Formula; Symmetry; Case; Functional; Magnetic-ion character at the poorer band edge in DMFT, set to 0 if gapless or if a wide band determines the gap [%]
Co13Pt3; P-6m2; double counting: fixed, kelvin: 600; r²SCAN+DMFT at 600 K with a fixed double counting; 0.00
FeGaAl; Pmmm; double counting: fixed, kelvin: 600; r²SCAN+DMFT at 600 K with a fixed double counting; 0.00